Computed values

Formula, Space group, Method, Result
FeCo3Ge, P2_13, r²SCAN, net spin moment 1.55 μB/atom
BaCuGe, P-6m2, G0W0 from r²SCAN, G0W0 electron lifetime at 2 eV 6.2 fs; G0W0 electron inelastic mean free path at 2 eV 3.7 nm; G0W0 electron inelastic mean free path at 5 eV 1.2 nm; quasihole lifetime at 2 eV from one-shot GW 4.2 fs; hole IMFP at 2 eV (G0W0) 1.8 nm
ZrTiPt6, P63/mmc, r²SCAN, net spin moment 0.00 μB/atom
CaCoTi(PO4)3, R3c, Boltzmann equation in r²SCAN+U, κ_C/(κ_P + κ_C) at T = 300 K (r2SCAN+U phonon BTE) 41.06 %; mean phonon Γ/ω at 300 K (r2SCAN+U BTE) 3.99 %
Cd2ZnS3, Imm2, r²SCAN, formation energy from the elements -0.85 eV/atom
HfGeO4, I4_1/a, "Meep, on r²SCAN+rVV10 with the gap of HSE06", metalens zone efficiency at 633 nm 26.5 %
Mg2GaPN4, Pmn2_1, r²SCAN+rVV10, atomic volume 10.9 Å^3/atom
La2SnTe, I41/amd, r²SCAN, atomic volume 35.3 Å^3/atom